DFT results

Compound	Case	Functional	Remark	Loss of infrared intensity per cell, expressed as that of a single line of equal height [km/mol]
(101) surface of α-cristobalite SiO2 with 4.9 Q³ silanols/nm²	loss peak (mostly the O-H stretch of weakly hydrogen-bonded OH bonded to Si; the higher in wavenumber of 2 such) in the infrared difference spectrum (after less before, reacting groups only, field normal to the surface, 20 cm-1 line width) of the step O-HfI3* + H2O → O-HfI2(OH)* + HI (earlier: HfI4 binds at O-H and loses I as HI), 1.6 nm² supercell	r2SCAN+rVV10	not checked against measurements; the product may have lower forms	2.4
Si(100)-(2×1), with one NH2 and one H on each dimer, and every NH2 on the same side of the row	loss peak (mostly the scissor of NH2 bonded to Si) in the infrared difference spectrum (after less before, reacting groups only, field normal to the surface, 20 cm-1 line width) of the step N-H* + MoO2Cl2 → N-MoO2Cl* + HCl, 1.2 nm² cell	r2SCAN+rVV10	not checked against measurements; the product may have lower forms	18
ZB ZnS(110) at a coverage of 1 H2S per top-layer Zn (2/3 as H2S*, 1/3 as SH* + H*)	loss peak (mostly the scissor of SH2 bonded to Zn) in the infrared difference spectrum (after less before, reacting groups only, field normal to the surface, 20 cm-1 line width) of the step S-H* + HfCl4 → S-HfCl3* + HCl, 1.2 nm² supercell	r2SCAN+rVV10	not checked against measurements; the product may have lower forms	1.7